| Crystal | Space group | Theory | Stiffness matrix element C11 [GPa] | Stiffness matrix element C12 [GPa] | Stiffness matrix element C44 [GPa] |
|---|---|---|---|---|---|
| Nb3Pt2N | P4132 | DFT (r2SCAN) | 388 | 209 | 111 |